When CF2 adsorption on fluorinated rutile-phase TiO2(110) (5.2 F_t and 5.2 F_br per nm²) (coverage 0.87 per nm², reacted: CF4 (with F2 from the surface, unbound)) is calculated with HSE06-D3//r2SCAN+rVV10 (remark: not checked against measurements; electrons probably enter the slab's conduction band, so it's sensitive to the cell and method; depends on the slab's thickness; the surface is metastable, as it has a lower form; other products may be lower), the reactive adsorption energy relative to the gas-phase molecule (negative = exothermic) is -1.17 eV.